{"formula": "trigonal RaSrPd2O6 (radium strontium palladium oxide)", "sg": "P3m1", "xc": "r2SCAN+D3(BJ)", "remark": "doubtful: the cell and its end members may not have kept one structure", "mixing enthalpy with respect to P63mc RaPdO3 and P63mc SrPdO3 [meV atom⁻¹]": 18.78}